{"compound": "amorphous Si₃N₄, surface groups: 4.3 NH₂/nm² + 4.3 NH/nm²", "system": "reaction N-H* + MoO2Cl2 → N-MoO2Cl* + HCl at a full inhibitor layer of butylamine (bound by BuNH2 → C4H11N*; 1.7 per nm²), less one molecule per cell,, 1.16 nm² slab cell, gas phase at 10 Pa", "method": "transition-state theory on rev-vdW-DF2//r²SCAN+rVV10", "remark": "not checked against measurements; from a constrained structure, not a true saddle; its edge-sharing tetrahedra may be unusually reactive; one patch of a glass that a learned potential made; the products lie above the transition state; the slab has a lower form; with estimated vibrations", "Arrhenius activation energy referenced to the adsorbed state at 400 °C [eV]": 0.56, "log k (base 10, k in s⁻¹) for the surface reaction from the adsorbed state at 400 °C": 9.0, "log10 of the reaction probability per surface collision at 400 °C": 0.0}